| Formula | Space group | System | Theory | Remark | Result |
|---|---|---|---|---|---|
| beta-InSe | P63/mmc | sheet, 1 layer | r²SCAN+D3(BJ)-ATM | - | m_h* (harmonic average over directions) 3.712 m_0 |
| ScAlIn2O6 | R3 | - | DFT-PBEsol | - | m_h* (harmonic average over directions) 1.528 m_0; Hill shear modulus 77.28 GPa; Hill Young's modulus E_H 203.4 GPa; maximum zone-centre phonon frequency ω_max of the modelled cell 631.0 cm^-1; energy of mixing ΔE_mix (reference states: ScInO3 and AlInO3, both in space group R32) -0.268 meV/atom; Poisson's ratio (Voigt–Reuss–Hill average) 0.316 |
| Na2Li2Ta3NbO12 | R3 | - | DFT-PBE | - | m_h* (harmonic average over directions) 2.442 m_0 |
| WMoS2Te2 | Cm | - | PBE+D3(BJ) | - | m_h* (harmonic average over directions) 0.868 m_0; Hill shear modulus 42.22 GPa; Hill Young's modulus E_H 103.1 GPa; Poisson's ratio (Voigt–Reuss–Hill average) 0.221 |
| HfSnSiGeO8 | I-4 | - | DFT-PBE | doubtful | m_h* (harmonic average over directions) 1.401 m_0 |
| SnGeSSe | P2_1/m | - | rev-vdW-DF2 | - | m_h* (harmonic average over directions) 0.284 m_0 |
| BN | Fmm2 | 2D sheet, 3L | rev-vdW-DF2 | - | m_h* (harmonic average over directions) 0.698 m_0 |
| Na3Ag5Se4 | P-43m | - | LAK | - | m_h* (harmonic average over directions) 0.207 m_0 |
| 2H-PbI2 | P-3m1 | sheet, 3 layers | PBE+D3(BJ) | doubtful | m_h* (harmonic average over directions) 6.127 m_0 |
| WMoS4 | Cm | sheet, 2 layers | PBE+D3(BJ) | - | m_h* (harmonic average over directions) 0.926 m_0 |
| ZnCdRh4O8 | F-43m | - | PBEsol+U | doubtful | m_h* (harmonic average over directions) 2.092 m_0 |
| InAlO3 | R32 | - | DFT-PBEsol | doubtful | m_h* (harmonic average over directions) 1.744 m_0 |
| LaScNb2O8 | Cm | - | DFT-PBEsol | doubtful | m_h* (harmonic average over directions) 5.491 m_0 |
| Na6SbPS8 | P-4 | - | r²SCAN+D3(BJ) | - | m_h* (harmonic average over directions) 1.190 m_0 |
| InGa3P3Sb | P1 | - | revTPSS | - | m_h* (harmonic average over directions) 0.137 m_0 |
| W3MoS5Te3 | Pm | - | DFT-PBE | - | m_h* (harmonic average over directions) 1.564 m_0 |